sinoite (Si$_2$N$_2$O), oxygen–silicon divacancy, charge-state-specific ground-state geometry; DD-r2SCAN (remark: the spin is unsure; the supercell may bias an open shell's anisotropy; not checked against measurements); slope of the defect formation energy versus biaxial strain in the (001) plane (tensile positive) for charge state 0 -20 meV/%; formation energy change per unit tensile strain under [100] uniaxial stress, defect charge 0 20 meV/%
alpha-Al$_2$O$_3$, C substitutional on O neighboring a F substitutional on O, charge-state-specific ground-state geometry; DFT-HSE06 (remark: the spin is unsure; the supercell may bias an open shell's anisotropy; not checked against measurements); biaxial strain coefficient of the formation energy ((001) plane, tensile strain positive) in charge state +1, Fermi energy at the valence-band maximum -57 meV/%; strain derivative of the defect formation energy for uniaxial stress along [100] (tensile strain positive), charge state +1, E$_F$ at the VBM, minimum over defect orientations -24 meV/%; strain coefficient of the formation energy (tension positive) for uniaxial loading along [100] with free lateral relaxation, most positive over orientations, charge +1, Fermi level at E$_V$ -16 meV/%
monoclinic ZrO$_2$, F substitutional on O neighboring a Nb substitutional on Zr, charge-state-specific ground-state geometry; DFT-HSE06 (remark: the supercell may bias an open shell's anisotropy; not checked against measurements); biaxial strain coefficient of the formation energy ((001) plane, tensile strain positive) in charge state +1, Fermi energy at the valence-band maximum 52 meV/%; dE_f/dε (uniaxial stress ∥ [100], tensile ε > 0, q = +1, E$_F$ = E$_{VBM}$) 28 meV/%
polar orthorhombic HfO$_2$ (Pca2$_1$, No. 29), C substitutional on O neighboring a La substitutional on Hf, charge-state-specific ground-state geometry; DFT-r2SCAN (remark: the supercell may bias an open shell's anisotropy; not checked against measurements); slope of the defect formation energy versus biaxial strain in the (001) plane (tensile positive) for charge state 0 -264 meV/%; formation energy change per unit tensile strain under [100] uniaxial stress, defect charge 0 -139 meV/%
α-quartz SiO$_2$, B substitutional on Si neighboring a Mg substitutional on Si, charge-state-specific ground-state geometry; DFT-r2SCAN (remark: the supercell may bias an open shell's anisotropy; not checked against measurements); slope of the defect formation energy versus biaxial strain in the (001) plane (tensile positive) for charge state 0 -10 meV/%; strain derivative of the defect formation energy for uniaxial stress along [100] (tensile strain positive), charge state 0, minimum over defect orientations -50 meV/%; highest slope of formation energy vs. tensile strain among defect orientations, uniaxial stress along [100], charge 0 45 meV/%
monoclinic Ga$_2$O$_3$, Be substitutional on Ga neighboring a Zn substitutional on Ga, charge-state-specific ground-state geometry; DD-r2SCAN (remark: the supercell may bias an open shell's anisotropy; not checked against measurements); biaxial strain coefficient of the formation energy ((001) plane, tensile strain positive) in charge state -1, Fermi energy at the valence-band maximum 53 meV/%; dE_f/dε (uniaxial stress ∥ [100], tensile ε > 0, q = -1, E$_F$ = E$_{VBM}$) 1 meV/%
cassiterite (SnO$_2$), Cr substitutional on Sn, charge-state-specific ground-state geometry; DD-r2SCAN (remark: the supercell may bias an open shell's anisotropy; not checked against measurements); biaxial strain coefficient of the formation energy ((001) plane, tensile strain positive) in charge state -1, Fermi energy at the valence-band maximum 40 meV/%; dE_f/dε (uniaxial stress ∥ [100], tensile ε > 0, q = -1, E$_F$ = E$_{VBM}$) 8 meV/%
hafnon (HfSiO$_4$), Si on the Hf site neighboring a Hf vacancy, charge-state-specific ground-state geometry; DFT-r2SCAN (remark: the supercell may bias an open shell's anisotropy; not checked against measurements); slope of the defect formation energy versus biaxial strain in the (001) plane (tensile positive) for charge state 0 45 meV/%; strain derivative of the defect formation energy for uniaxial stress along [100] (tensile strain positive), charge state 0, minimum over defect orientations -22 meV/%; highest slope of formation energy vs. tensile strain among defect orientations, uniaxial stress along [100], charge 0 64 meV/%
MgO (Fm$\bar{3}$m, No. 225), Ti substitutional on Mg neighboring an interstitial H atom, charge-state-specific ground-state geometry; DFT-HSE06 (remark: the supercell may bias an open shell's anisotropy; not checked against measurements); biaxial strain coefficient of the formation energy ((001) plane, tensile strain positive) in charge state -1, Fermi energy at the valence-band maximum -183 meV/%; strain derivative of the defect formation energy for uniaxial stress along [110] (tensile strain positive), charge state -1, E$_F$ at the VBM, minimum over defect orientations -93 meV/%; strain coefficient of the formation energy (tension positive) for uniaxial loading along [110] with free lateral relaxation, most positive over orientations, charge -1, Fermi level at E$_V$ -82 meV/%
beta-Si$_3$N$_4$, Al substitutional on Si neighboring a C substitutional on N, charge-state-specific ground-state geometry; DD-r2SCAN (remark: the supercell may bias an open shell's anisotropy; not checked against measurements); biaxial strain coefficient of the formation energy ((001) plane, tensile strain positive) in charge state +1, Fermi energy at the valence-band maximum -327 meV/%; strain derivative of the defect formation energy for uniaxial stress along [100] (tensile strain positive), charge state +1, E$_F$ at the VBM, minimum over defect orientations -140 meV/%; strain coefficient of the formation energy (tension positive) for uniaxial loading along [100] with free lateral relaxation, most positive over orientations, charge +1, Fermi level at E$_V$ -54 meV/%